DFT results

B3PW91 predicts that BiSb3P4S4 [P1] has a calculated minimum vertical band gap of 1.946 eV.
WC predicts that MgCd2Hg2S5 [R3m] (pressure: 6 GPa) has a calculated minimum vertical band gap of 0.692 eV.
DFT (PBEsol) predicts that BiSbOSe2 [Cmc21] has a calculated minimum vertical band gap of 0.707 eV.
DFT (r2SCAN) predicts that BeZn3Cd6S2Te8 [P1] has a calculated minimum vertical band gap of 1.200 eV.
hybrid DFT (HSE06) gives AuAgS4 [P2/c] (+3% biaxial strain in the (001) plane, other dimensions held) a calculated minimum vertical band gap of 1.636 eV and a mean in-plane stress σ∥ (positive = tensile) of 2.015 GPa.
DFT (r2SCAN) predicts that Ca2ScAgTe4 [P2/m] has a calculated minimum vertical band gap of 0.818 eV.
mBJ gives GaAl4N5 [I4/m] (ε_[100] = -4.5%, uniaxial) a calculated minimum vertical band gap of 5.296 eV.
hybrid DFT (HSE06) gives Cu6TaVTe8 [P-4m2] (+3% biaxial (110) strain at constant perpendicular cell length) a calculated minimum vertical band gap of 1.669 eV, a direction-averaged hole mass mh (harmonic mean) of 0.454 mₑ, a total energy per atom referenced to zero strain of 7.935 meV/atom and a mean in-plane stress σ∥ (positive = tensile) of 1.760 GPa.
LDA+SOC gives SnO2 [P1] a calculated minimum vertical band gap of 2.304 eV. When SnO2 (P42/mnm) is measured, the band gap is 3.6 eV (n-type).
GW (G₀W₀@PBE) predicts that lanthanum yttriate [P3m1] has a calculated minimum vertical band gap of 6.289 eV.
DFT (PBEsol) gives Sr2GeS3 [C2/c] a calculated minimum vertical band gap of 2.385 eV.
DFT (PBEsol) gives Al4ZrTi2O12 [R-3] (+3% uniaxial strain along [11-20], other dimensions held) a calculated minimum vertical band gap of 3.150 eV.
DFT (r2SCAN) gives CuAsN2 [I-42d] (remark: doubtful: the gap is so narrow that the bands may be crossed or inverted) a calculated minimum vertical band gap of 0.106 eV.
mBJ predicts that TiSn2O6 [P-31m] has a calculated minimum vertical band gap of 3.543 eV.
DD-r2SCANH predicts that Al5As4Bi [I-4] has a calculated minimum vertical band gap of 2.326 eV.
DD-RSH-CAM predicts that BaSiS3 [C2/m] (keeping the BaSiSe3 lattice) has a calculated minimum vertical band gap of 5.127 eV.
TPSSh gives C8H6Se2 [P21/c] (on the lattice of C8H6S2) a calculated minimum vertical band gap of 3.010 eV.
DFT (LDA) predicts that NaAg3ZrSe2S2 [Cmm2] has a calculated minimum vertical band gap of 1.455 eV.
GW (G₀W₀@LDA) gives W2S2SeTe [P3m1] (-3% biaxial strain parallel to (0001)) a calculated minimum vertical band gap of 1.741 eV.
r2SCAN+rVV10+SOC predicts that CO2 [P42/mnm] has a calculated minimum vertical band gap of 7.700 eV.
B1WC predicts that C6H16O4P2 [P-1] (at 4 GPa) has a calculated minimum vertical band gap of 5.630 eV.
GW (G₀W₀@HSE06) gives CuHg2AlTe4 [Pmn21] a calculated minimum vertical band gap of 0.905 eV and a median optical transition energy of 4.087 eV.
hybrid DFT (HSE06) gives NbV3O10 [P1] (at 3 GPa) a calculated minimum vertical band gap of 3.122 eV.
PBE0 predicts that NaIn4I5 [R-3m] (+1.2% biaxial strain parallel to (0001)) has a calculated minimum vertical band gap of 2.703 eV.
DFT (r2SCAN) predicts that NaZrPO5 [C2/c] has a calculated minimum vertical band gap of 4.679 eV.
DD-r2SCANH predicts that orthorhombic beryllium silicon nitride (-1.5% biaxial (010) strain at constant perpendicular cell length) has a calculated minimum vertical band gap of 7.635 eV.
r2SCAN+rVV10+SOC gives C14H24Pb2 [C2/m] a calculated minimum vertical band gap of 4.576 eV.
hybrid DFT (HSE06) gives UBi2O6 [P-3m1] (+0.5% biaxial strain in the (0001) plane) a calculated minimum vertical band gap of 3.156 eV.
hybrid DFT (HSE06) predicts that SnB2ZrO6 [R-3] has a calculated minimum vertical band gap of 4.651 eV.
HSE06+D3 predicts that GeI3 [R-3] (keeping the SiI3 lattice) has a calculated minimum vertical band gap of 2.979 eV.
DFT (r2SCAN) gives MgCd3SeTe3 [P3m1] (-3.6% biaxial (0001) strain at constant perpendicular cell length) a calculated minimum vertical band gap of 1.063 eV.
HSE06+D3(BJ) predicts that CS2 [Pnma] (at 1.5 GPa) has a calculated minimum vertical band gap of 3.525 eV.